DFT results

We ran PBEsol on Sr4Cu3Ga (#187) and found that its net magnetization is 0.0 μB/atom. When Zr(SeO3)F2 (#62) is calculated with r2SCAN, the calculated density is 3.51 g cm⁻³, the energy relative to the most stable decomposition products is 2 meV per atom and the energy of cohesion is 5.23 eV atom⁻¹. When ScAlCO (#166) is calculated with r2SCAN, the calculated density is 3.52 g cm⁻³ and the energy of cohesion is 6.28 eV atom⁻¹. We ran r2SCAN on CsMgH3 (#166) and found that its calculated density is 3.20 g cm⁻³, its energy relative to the most stable decomposition products is -1 meV per atom and its energy of cohesion is 2.21 eV atom⁻¹. We ran PBEsol on YPt2 (#227) and found that its resistivity of a square wire of width 8 nm at room temperature is 71.0 uOhm cm. When La3CuSnSe7 (#173) is calculated with r2SCAN, the average volume per atom is 27 A^3/atom. When LuRuB2 (#62) is calculated with r2SCAN, the electron velocity at the Fermi level is 1.82 10⁵ m/s. When PdAg3 (#139) is calculated with isotropic Eliashberg theory in PBEsol, the T_c (isotropic Migdal–Eliashberg) is 0.0 K. When Pb2SnTeSe2 (P-3m1) is calculated with derived from perturbation theory for the dielectric response (r²SCAN), the greatest of the three principal refractive indices is 4.97 and the mean Born effective charge Z* of lead is 5.44 e. We ran r2SCAN on LaPdH3 (#221) and found that its r2SCAN resistivity of a square wire of width 8 nm at room temperature is 87.4 uOhm cm. When RbAgTa2O6 (#225) is calculated with LDA, of the electrons alone, at long wavelengths, the n is 2.490 and the Δn is 0.000. We ran PBEsol, quasi-harmonic to first order on ZnAl3Sb4 (#215) and found that its average linear thermal expansion coefficient at room temperature (PBEsol) is 4.4 ×10⁻⁶ K⁻¹, its PBEsol mean coefficient of linear thermal expansion (CLTE) between 300 and 1000 K is 5.1 ×10⁻⁶ K⁻¹ and its PBEsol Grüneisen parameter γ at room temperature is 0.49. We ran r2SCAN on Li4TiGeO6 (#12) and found that its calculated density is 3.94 g cm⁻³, its energy relative to the most stable decomposition products is 3 meV per atom and its energy of cohesion is 5.16 eV atom⁻¹. When Ba3ReN4I (#11) is calculated with r²SCAN+rVV10, the theoretical bandgap energy is 2.4 eV. When MgAl6Si4 (#167) is calculated with r2SCAN, the solar absorptance of a flat surface is 18 %, the −Re(ε)/Im(ε) at a wavelength of 350 nm is 1.58, the reflectance (350 nm) is 78 %, the light transmittance τ_v of a layer of thickness 10 nm under daylight illumination is 9 %, the reflectivity difference ΔR between polarisations at λ = 350 nm is 8 points and the intermediate-to-maximum principal plasma frequency ratio is 1. We ran r²SCAN+rVV10 on CsHgBi (Cmcm) and found that its average volume per atom is 45 A^3/atom.